CuFeRh2O5 (P-6m2), transition: Néel; HSE06 fit to orders; Curie-Weiss temperature from HSE06 energy mapping: -1745 K